Sc8P3I3 [P-1], Te substituting for I (site 1 of 2), 1 in 6 | DFT-PBE | density of states within about 0.4 eV of the Fermi energy 0.780 states/eV per atom